## Rb2YF5 (#62)
DFT-r2SCAN results
valence-band separation E_v1 − E_v2: 0.00 eV

## Tm6SeO12 (#148)
DFT-r2SCAN results
valence-band separation E_v1 − E_v2: 0.00 eV

## Cs3Cr2O8H (#12)
DFT-r2SCAN results
valence-band separation E_v1 − E_v2: 0.00 eV

## Li2OsO5 (Cc)
DFT-r2SCAN results
valence-band separation E_v1 − E_v2: 0.10 eV

## MgTe (#87)
r²SCAN+rVV10 results
valence-band separation E_v1 − E_v2: 0.10 eV

## Rb2MgIBr3 (#71)
r²SCAN+rVV10 results
valence-band separation E_v1 − E_v2: 0.05 eV

## BaZnMo2O8 (#164)
DFT-r2SCAN results
valence-band separation E_v1 − E_v2: 0.03 eV

## sulfoapatite Ba10(PO4)6S
DFT-r2SCAN results
valence-band separation E_v1 − E_v2: 0.00 eV